First-principles data

a-Al$_2$O$_3$/ZnO(11$\bar{2}$0), Al atom (bonded to 5 O at 1.80 to 2.03 Å; 1.0 Å into the amorphous Al2O3 from the interface) in a stack; HSE06 hybrid DFT (remark: one small model of the interface); Al IAO charge (ground state) 1.22 e
Al$_2$O$_3$ film on the Al$_{0.25}$Ga$_{0.75}$N(0001) substrate, Al atom (bonded to 4 O at 1.73 to 1.80 Å; 2.5 Å from the defect's centre; 4.2 Å into the amorphous Al2O3 from the interface at the N face (000-1) of Al0.25Ga0.75N) at an O vacancy (charge +2; 3.2 Å into the amorphous Al2O3 from the interface at the N face (000-1) of Al0.25Ga0.75N) in a stack; HSE06 hybrid DFT (remark: one small model of the interface; the glass has partly ordered; includes a wider rearrangement of the stack; atoms move off their sites); Al IAO charge (ground state) 1.35 e
HfO$_2$/SiO$_2$ (Al-doped) on Si(001), Al atom (bonded to 4 O at 1.70 to 1.85 Å; 0.6 Å into the amorphous HfO2 from the SiO2/HfO2 interface nearest the channel's upper face) in a stack; HSE06 hybrid DFT (remark: one small model of the interface); Al IAO charge (ground state) 1.31 e
Al$_2$O$_3$-on-germanium system with (001) substrate orientation, Al atom (bonded to 4 O at 1.72 to 1.78 Å; 5.6 Å into the amorphous Al2O3 from the interface) in a stack; HSE06 hybrid DFT (remark: one small model of the interface); Al IAO charge (ground state) 1.33 e
a-Al$_2$O$_3$ on a-Si$_3$N$_4$, Al atom (bonded to 3 O at 1.77 to 1.89 Å and 1 N at 1.83 Å; 0.4 Å into the amorphous Al2O3 from the interface) in a stack; HSE06 hybrid DFT (remark: one small model of the interface); Al IAO charge (ground state) 1.25 e
a-ZrO$_2$ on a-Al$_2$O$_3$, Al atom (bonded to 5 O at 1.78 to 1.97 Å; 1.7 Å from the defect's centre; 3.0 Å into the amorphous Al2O3 from the interface) at an O vacancy (charge +2; 3.1 Å into the amorphous Al2O3 from the interface) in a stack; HSE06 hybrid DFT (remark: one small model of the interface; includes a wider rearrangement of the stack; atoms move off their sites; the defect has rebonded away from its first site); Al IAO charge (ground state) 1.34 e
As-terminated GaAs(001)/Al$_2$O$_3$ heterostructure, Al atom (bonded to 5 O at 1.86 to 1.95 Å; 2.2 Å into the amorphous Al2O3 from the interface) in a stack; HSE06 hybrid DFT (remark: one small model of the interface); Al IAO charge (ground state) 1.21 e
amorphous Al2O3 on monolayer WSe2, Al atom (bonded to 5 O at 1.72 to 2.12 Å; 5.0 Å into the amorphous Al2O3 from the interface) in a stack; HSE06 on HSE06+D3(BJ) geometries (remark: one small model of the interface); Al IAO charge (ground state) 1.34 e
a-Al$_2$O$_3$ on a-InGaZnO$_4$, Al atom (bonded to 4 O at 1.76 to 1.81 Å; 3.1 Å from the defect's centre; 1.2 Å into the amorphous Al2O3 from the interface) at an O vacancy (charge 0; 2.0 Å into the amorphous Al2O3 from the interface) in a stack; HSE06 hybrid DFT (remark: one small model of the interface; includes a wider rearrangement of the stack); Al IAO charge (ground state) 1.34 e
Al2O3 on 4H-SiC(0001), Al atom (bonded to 5 O at 1.81 to 1.94 Å; 5.9 Å into the amorphous Al2O3 from the interface at the C face (000-1) of 4H-SiC) in a stack; HSE06 hybrid DFT (remark: one small model of the interface); Al IAO charge (ground state) 1.34 e
non-crystalline Al$_2$O$_3$ on the ($\bar{2}$01) plane of beta-phase Ga$_2$O$_3$, Al atom (bonded to 6 O at 1.85 to 2.02 Å; at the interface) in a stack; HSE06 hybrid DFT (remark: one small model of the interface; the glass has partly ordered); Al IAO charge (ground state) 1.27 e
amorphous Al2O3 on monolayer MoS2, Al atom (bonded to 5 O at 1.77 to 2.01 Å; 4.8 Å into the amorphous Al2O3 from the interface) in a stack; HSE06 on HSE06+D3(BJ) geometries (remark: one small model of the interface); Al IAO charge (ground state) 1.34 e
Al$_2$SiO$_5$ film on the GaN(0001) substrate, Al atom (bonded to 4 O at 1.70 to 1.82 Å; 3.0 Å into the amorphous Al2SiO5 from the interface at the Ga face (0001) of GaN) in a stack; HSE06 hybrid DFT (remark: one small model of the interface); Al IAO charge (ground state) 1.34 e
Al$_2$O$_3$ on In$_{0.5}$Ga$_{0.5}$As(001) with cation termination, Al atom (bonded to 4 O at 1.73 to 1.96 Å; 2.2 Å from the defect's centre; 1.7 Å into the amorphous Al2O3 from the interface) at an O vacancy (charge +2; 3.3 Å into the amorphous Al2O3 from the interface) in a stack; HSE06 hybrid DFT (remark: one small model of the interface; the alloy is an ordered stand-in); Al IAO charge (ground state) 1.36 e
a-Al$_2$O$_3$ on a-In$_3$GaZn$_2$O$_8$, Al atom (bonded to 5 O at 1.77 to 1.96 Å; 5.3 Å into the amorphous Al2O3 from the interface) in a stack; HSE06 hybrid DFT (remark: one small model of the interface); Al IAO charge (ground state) 1.32 e
Al$_{0.25}$Ga$_{0.75}$N with Si$_3$N$_4$ films on its polar faces, Al atom (bonded to 1 H at 1.60 Å and 3 N at 1.91 to 1.92 Å; 0.7 Å into the Al0.25Ga0.75N from the interface at the metal face (0001) of Al0.25Ga0.75N) in a stack; HSE06 hybrid DFT (remark: one small model of the interface); Al IAO charge (ground state) 0.92 e
a-HfO$_2$ on a-Al$_2$O$_3$, Al atom (bonded to 4 O at 1.72 to 2.02 Å; 1.8 Å from the defect's centre; 1.6 Å into the amorphous Al2O3 from the interface) at an O vacancy (charge 0; 1.9 Å into the amorphous Al2O3 from the interface) in a stack; HSE06 hybrid DFT (remark: one small model of the interface); Al IAO charge (ground state) 0.98 e
(100)-oriented orthorhombic Hf$_{0.5}$Zr$_{0.5}$O$_2$ on amorphous Al$_2$O$_3$, Al atom (bonded to 6 O at 1.92 to 2.01 Å; 1.0 Å into the amorphous Al2O3 from the interface) in a stack; HSE06 hybrid DFT (remark: one small model of the interface; the alloy is an ordered stand-in); Al IAO charge (ground state) 1.24 e
a-Al$_2$O$_3$ on a-SiO$_2$, Al atom (bonded to 1 H at 1.62 Å and 3 O at 1.73 to 1.82 Å; bonded to the added H; 4.6 Å into the amorphous Al2O3 from the interface) at interstitial H (charge -1; 5.4 Å into the amorphous Al2O3 from the interface) in a stack; HSE06 hybrid DFT (remark: one small model of the interface; includes a wider rearrangement of the stack; atoms move off their sites); Al IAO charge (ground state) 1.23 e
a-Al$_2$O$_3$ on a-InGaZn$_4$O$_7$, Al atom (bonded to 4 O at 1.70 to 1.89 Å; 0.7 Å into the amorphous InGaZn4O7 from the interface) in a stack; HSE06 hybrid DFT (remark: one small model of the interface); Al IAO charge (ground state) 1.28 e
Al$_2$O$_3$ film on the GaN(0001) substrate, Al atom (bonded to 4 O at 1.74 to 1.85 Å; 2.1 Å from the defect's centre; 4.1 Å into the amorphous Al2O3 from the interface at the Ga face (0001) of GaN) at an O vacancy (charge +2; 3.6 Å into the amorphous Al2O3 from the interface at the Ga face (0001) of GaN) in a stack; HSE06 hybrid DFT (remark: one small model of the interface; the glass has partly ordered; includes a wider rearrangement of the stack); Al IAO charge (ground state) 1.36 e
a-Al$_2$O$_3$ on a-InGa$_3$Zn$_2$O$_8$, Al atom (bonded to 5 O at 1.75 to 2.07 Å; 2.2 Å from the defect's centre; 2.9 Å into the amorphous Al2O3 from the interface) at an O vacancy (charge +2; 5.2 Å into the amorphous Al2O3 from the interface) in a stack; HSE06 hybrid DFT (remark: one small model of the interface); Al IAO charge (ground state) 1.33 e
In$_{0.5}$Al$_{0.5}$As coherently grown on (001)-oriented In$_{0.5}$Ga$_{0.5}$As, Al atom (bonded to 4 As at 2.48 Å; 0.7 Å into the In0.5Al0.5As from the interface) in a stack; HSE06 hybrid DFT (remark: one small model of the interface; the alloy is an ordered stand-in); Al IAO charge (ground state) 0.33 e
Ga-terminated GaSb(001)/Al$_2$O$_3$ heterostructure, Al atom (bonded to 6 O at 1.89 to 2.09 Å; 2.3 Å into the amorphous Al2O3 from the interface) in a stack; HSE06 hybrid DFT (remark: one small model of the interface); Al IAO charge (ground state) 1.29 e
Al$_2$O$_3$-on-SiO$_2$ dielectric stack on the (001) surface of silicon, Al atom (bonded to 4 O at 1.69 to 1.81 Å; 1.0 Å into the amorphous SiO2 from the SiO2/Al2O3 interface nearest the channel's lower face) in a stack; HSE06 hybrid DFT (remark: one small model of the interface); Al IAO charge (ground state) 1.38 e